Calculated properties

* KTiOSe (Pmm2): SevenNet-0 (machine-learned potential) (remark: doubtful: it relaxed to a cell whose proportions differ from the given one's by over 8%) lowest optical phonon at the zone centre (negative if imaginary) 90.27 cm⁻¹